DFT results

According to GFN1-xTB (tight binding), GeSi₅ (P-3m1, trigonal) (under uniaxial strain of +1% in the [0001] direction) has a me* of 0.34 m_e.
According to hybrid DFT (HSE06), Cd₂N₃Ta (C2/m, monoclinic) (under uniaxial strain of +1.6% in the [100] direction) (remark: doubtful) has a me* of 0.76 m_e.
According to SCAN, AlGaN2 (P3m1) (+1.2% uniaxial strain along [0001]) has a me* of 0.24 m_e.
According to DFT (r2SCAN), hexagonal strontium nickelate has a me* of 1.37 m_e.
According to DFT (LDA), ordered CsRbCuP₀.₅As₀.₅ (Pm, monoclinic) (remark: doubtful) has a me* of 0.25 m_e.
At the DFT (LDA) level, ordered Cd₀.₇₅Hg₀.₂₅S (Amm2, orthorhombic) shows a me* of 0.10 m_e.
At the DFT (r2SCAN) level, NaGdRuH6 (F-43m) shows a me* of 0.67 m_e.
At the hybrid DFT (HSE06) level, In2Si2O7 (C2/m) shows a me* of 0.38 m_e.
At the WC level, tetragonal tungsten trioxide (P4/ncc, tetragonal) (under uniaxial strain of -0.75% in the [001] direction) shows a me* of 0.24 m_e. Experimentally, unstrained WO3 (P21/c) has an electron mass of 0.9 m_e (298 K, approximate value).
According to r2SCAN+D4, C₂HgN₂Te₂ (C2/m, monoclinic) has a me* of 0.56 m_e.
According to DFT (r2SCAN), AgBi₂CuO₄ (P-6m2, hexagonal) has a me* of 0.43 m_e.
At the DFT (r2SCAN) level, CsLaS2 (R-3m) shows a me* of 0.58 m_e.
At the HSE03 level, RbCaH3 (Pm-3m) (+1.6% biaxial strain in the (001) plane) shows a me* of 0.49 m_e.
According to DFT (PBEsol), KInP2S7 (C2) (at 1 GPa) has a me* of 1.14 m_e.
According to mBJ, Ca₃GeO₅ (I4/mcm, tetragonal) has a me* of 0.57 m_e.
According to BLYP+D3(BJ), Mg2SnTe4 (I-42m) (remark: doubtful) has a me* of 0.40 m_e.
According to HSE06+D3, C₆H₃F₃ (C2/c, monoclinic) has a me* of 3.10 m_e.
At the AM05 level, C₂H₆Zn (P2₁/c, monoclinic) shows a me* of 1.13 m_e.
At the r2SCAN+D3(BJ) level, beta-tetrathiafulvalene (C₆H₄S₄) (pressure: 4.5 GPa) (remark: doubtful: the cell isn't fully relaxed) shows a me* of 1.93 m_e.
According to TPSS, CuHfLiS₄Zn (P222, orthorhombic) (under uniaxial strain of -1% in the [010] direction) has a me* of 0.51 m_e.
At the DFT (r2SCAN) level, AuLaO₂ (Pnnm, orthorhombic) (+1% (010) biaxial strain) shows a me* of 0.44 m_e.
At the mBJ level, Mg3Sb2O8 (Cmce) shows a me* of 0.48 m_e.
According to DFT (r2SCAN), HfTi7O16 (P1) has a me* of 1.55 m_e.
According to hybrid DFT (HSE06), BiNbO₆Sn₂ (R3, rhombohedral) (under uniaxial strain of +1.5% in the [11-20] direction) (remark: doubtful) has a me* of 1.02 m_e.